At the rev-vdW-DF2 level, HCl adsorbed on Si-terminated tetragonal MoSi2(112) precovered with 14.5 O per nm² (1.24 nm² cell) (remark: the surface itself rearranges; the layer has a lower arrangement that the search missed; may include a further rebuilding of the surface) shows a Cl-H bond length within the adsorbate of 1.30 Å.